Computed values

We ran r2SCAN meta-GGA on HgZn3Te4 (Pmn21) and found that its ρ is 6.25 g/cm^3, its E_compound − E_competing phases is 10 meV atom⁻¹ and its cohesion energy is 2.21 eV per atom.
We ran r2SCAN meta-GGA on alpha-LiGaO2 (R-3m) and found that its net magnetic moment μ is 0.00 μB per atom.